Simulation summary

Calculations on Al_Hf in the Ti3AlC(001)/m-HfO2(001)/Ti3AlC(001) stack (2.8 Å from the electrode's outer plane at interface 1, at a site bonded to 6 O, 7.5×10¹³ per cm²) with PBEsol (remark: one site in one model) yield a number of Bader electrons that the electrode gains from the defect of -0.09 and a Bader charge of the Al atom of 2.52 e.

With r2SCAN, we obtain for fluorine on oxygen's site in a stack of monoclinic HfO2(010) sandwiched between TiN(001) electrodes with 3.7 more oxygen atoms per nm² (at interface 1, 2.0 Å away from the last atomic plane of the electrode, bonded to 2×Hf and 1×Ti, 9.4×10¹³ cm⁻²) (remark: one site in one model) a number of Bader electrons that the electrode gains from the defect of 0.42, a length of the F atom's shortest bond, to Hf of 2.2 Å and a Bader charge of the F atom of -0.83 e.

Calculations on Al replacing Zr in the TiN(001)/m-ZrO2(010)/TiN(001) stack with 5.5 additional O per square nanometre (in m-ZrO2, 3.4 Å from the outermost atomic plane of the electrode at interface 1, coordinated by 7 O, 9.2×10¹³ cm⁻²) with r2SCAN (remark: one site in one model; the defect moves or rebonds away from this site) yield a number of Bader electrons that the electrode gains from the defect of -0.35, a length of the Al atom's shortest bond, to O of 1.75 Å and a Bader charge of the Al atom of 2.59 e.

With r2SCAN, we obtain for Si on Al's site in a stack of amorphous Al2O3 between TiN(001) electrodes (3.0 Å from the electrode's outer plane at interface 1, at a site bonded to 4 O, 8.6×10¹³ per cm²) (remark: one site in one model) a number of Bader electrons that the electrode gains from the defect of -0.69, a length of the Si atom's shortest bond, to O of 1.7 Å and a Bader charge of the Si atom of 1.82 e.

With r2SCAN, we obtain for C doping on the O site in an amorphous HfO2 capacitor stack with Pt(111) electrodes on both sides (at interface 1, 1.2 Å away from the last atomic plane of the electrode, bonded to 2×Hf and 1×Pt, 9.9×10¹³ cm⁻²) (remark: one site in one model; the defect moves or rebonds away from this site; includes another atom's leaving its site) a number of Bader electrons that the electrode gains from the defect of 1.37, a length of the C atom's shortest bond, to O of 1.27 Å and a Bader charge of the C atom of 0.61 e.

With HSE06, we obtain for an interstitial H atom in a stack of amorphous HfO2 between two W(110) electrodes, with 6.2 excess O atoms per nm² (1.2 angstrom from the electrode's outer atomic plane at interface no. 1, 8.8×10¹³ per square centimetre) (remark: one site in one model) a number of Bader electrons that the electrode gains from the defect of -0.33 and a Bader charge of the H atom of -0.41 e.

Calculations on H on O's site in a stack of amorphous HfO2 between TaN(001) electrodes with 4.8 more O per nm² (at interface 1, 1.9 Å away from the last atomic plane of the electrode, bonded to 2×Hf and 1×Ta, 8.0×10¹³ cm⁻²) with LAK (remark: one site in one model; the defect moves or rebonds away from this site) yield a number of Bader electrons that the electrode gains from the defect of 0.63 and a Bader charge of the H atom of -0.56 e.

Calculations on F doping on the O site in an amorphous HfO2 capacitor stack with Ru(0001) electrodes on both sides (3.0 Å from the electrode's outer plane at interface 1, in the amorphous HfO2, at a site bonded to 3 Hf + 1 Ru, 10.5×10¹³ per cm²) with r2SCAN (remark: one site in one model; the defect moves or rebonds away from this site; includes another atom's leaving its site) yield a number of Bader electrons that the electrode gains from the defect of 0.33, a length of the F atom's shortest bond, to Hf of 2.09 Å and a Bader charge of the F atom of -0.81 e.

With r2SCAN, we obtain for an O vacancy in a stack of amorphous Al2O3 between Mo(110) electrodes with 6.2 more O per nm² (1.2 Å from the electrode's outer plane at interface 1, at a site bonded to 1 Al + 3 Mo, 8.9×10¹³ per cm²) (remark: one site in one model) a number of Bader electrons that the electrode gains from the defect of 1.06 and a shortest distance across the vacancy, Mo-Mo of 2.59 Å.

Calculations on C on O's site in a stack of amorphous Al2O3 between W(110) electrodes with 6.2 more O per nm² (at interface 1, 1.2 Å away from the last atomic plane of the electrode, bonded to 1×Al and 3×W, 8.8×10¹³ cm⁻²) with HSE06 (remark: one site in one model; unstable Bader basins) yield a number of Bader electrons that the electrode gains from the defect of -0.31 and a Bader charge of the C atom of -1.79 e.

With LAK, we obtain for interstitial H in a stack of orthorhombic Hf0.5Zr0.5O2 between TiN(111) electrodes (8.0 Å from the electrode's outer plane at interface 1, in the orthorhombic Hf0.5Zr0.5O2, 6.3×10¹³ per cm²) (remark: one site in one model) a number of Bader electrons that the electrode gains from the defect of 0.11 and a Bader charge of the H atom of -0.59 e.

With PBEsol, we obtain for an interstitial F atom in a stack of amorphous SiO2 between two W(110) electrodes, with 1.8 excess O atoms per nm² (1.6 angstrom from the electrode's outer atomic plane at interface no. 1, 8.8×10¹³ per square centimetre) (remark: one site in one model) a number of Bader electrons that the electrode gains from the defect of -0.63 and a Bader charge of the F atom of -0.71 e.

With r2SCAN, we obtain for H on O's site in a stack of amorphous SiO2 between TiN(001) electrodes with 1.7 more O per nm² (at interface 1, 2.0 Å away from the last atomic plane of the electrode, bonded to 2×Si and 1×Ti, 8.6×10¹³ cm⁻²) (remark: one site in one model) a number of Bader electrons that the electrode gains from the defect of -0.45, a length of the H atom's shortest bond, to Si of 1.5 Å and a Bader charge of the H atom of -0.73 e.

Calculations on the N-on-O substitution in a metal-insulator-metal stack (monoclinic HfO2(010), Mo(110) electrodes, 5.6 added O/nm²) (in m-HfO2, 4.5 Å from the outermost atomic plane of the electrode at interface 1, coordinated by 3 Hf, 9.4×10¹³ cm⁻²) with LAK (remark: one site in one model) yield a number of Bader electrons that the electrode gains from the defect of -0.39 and a Bader charge of the N atom of -1.73 e.

With r2SCAN, we obtain for interstitial H in a stack of amorphous HfO2 and amorphous SiO2 between TiN(001) electrodes with 1.7 more O per nm² (2.3 Å from the electrode's outer plane at interface 2 (with the amorphous SiO2), 8.6×10¹³ per cm²) (remark: one site in one model) a number of Bader electrons that the electrode gains from the defect of 0.45, a length of the H atom's shortest bond, to O of 0.990 Å and a Bader charge of the H atom of 0.65 e.

Calculations on an O vacancy in a stack of amorphous SiO2 between Mo(110) electrodes with 1.8 more O per nm² (6.1 Å from the electrode's outer plane at interface 2, in the amorphous SiO2, at a site bonded to 2 Si, 8.9×10¹³ per cm²) with LAK (remark: one site in one model; unstable Bader basins) yield a number of Bader electrons that the electrode gains from the defect of -0.04.

Calculations on oxygen vacancy in Pt(111)/amorphous ZrO2/Pt(111) capacitor stack (at interface 1, 2.1 Å away from the last atomic plane of the electrode, bonded to 1×Pt and 3×Zr, 9.9×10¹³ cm⁻²) with PBEsol (remark: one site in one model) yield a number of Bader electrons that the electrode gains from the defect of 0.82.

With r2SCAN, we obtain for nitrogen interstitial in an ruthenium(0001)/amorphous Al2O3/ruthenium(0001) stack (1.1 angstrom from the electrode's outer atomic plane at interface no. 1, 10.5×10¹³ per square centimetre) (remark: one site in one model) a number of Bader electrons that the electrode gains from the defect of -0.83, a length of the N atom's shortest bond, to Ru of 1.9 Å and a Bader charge of the N atom of -0.92 e.

Calculations on O_i in a TaN(001)/a-Al2O3/TaN(001) stack with 4.8 extra O atoms/nm² (2.0 angstrom from the electrode's outer atomic plane at interface no. 2, 8.0×10¹³ per square centimetre) with PBEsol (remark: one site in one model; the defect moves or rebonds away from this site) yield a number of Bader electrons that the electrode gains from the defect of -0.73 and a Bader charge of the O atom of -1.14 e.

Calculations on Si on Zr's site in a stack of orthorhombic Hf0.5Zr0.5O2 between W(001) electrodes with 6.0 more O per nm² (3.5 Å from the electrode's outer plane at interface 1, in the orthorhombic Hf0.5Zr0.5O2, at a site bonded to 7 O, 7.5×10¹³ per cm²) with r2SCAN (remark: one site in one model; the defect moves or rebonds away from this site) yield a number of Bader electrons that the electrode gains from the defect of -0.05, a length of the Si atom's shortest bond, to O of 1.6 Å and a Bader charge of the Si atom of 3.30 e.

With LAK, we obtain for interstitial H in a stack of amorphous SiO2 between Pt(111) electrodes (1.7 Å from the electrode's outer plane at interface 1, 9.9×10¹³ per cm²) (remark: one site in one model; run without spin) a number of Bader electrons that the electrode gains from the defect of 0.00 and a Bader charge of the H atom of 0.01 e.

With LAK, we obtain for O_i in a TiN(001)/a-Ta2O5/TiN(001) stack with 5.2 extra O atoms/nm² (1.8 angstrom from the electrode's outer atomic plane at interface no. 1, 8.6×10¹³ per square centimetre) (remark: one site in one model) a number of Bader electrons that the electrode gains from the defect of -1.15 and a Bader charge of the O atom of -1.14 e.